1. Ta3V2B12 (P6/mmm): r²SCAN ρ$_{calc}$ 8.99 g/cm3, cohesion energy 6.91 eV atom⁻¹, total density of states (TDOS) at E$_F$ 0.238 per eV per atom
2. RbCu9MgMnSb4S13 (C2): HSE (remark: the magnetic order is undecided) maximum atomic magnetic moment μ$_{max}$ 4.26 μ_B, saturation magnetisation μ_0M_s 0.09 T, energy by which FM order is favored over the best competing order 0.0 meV per magnetic atom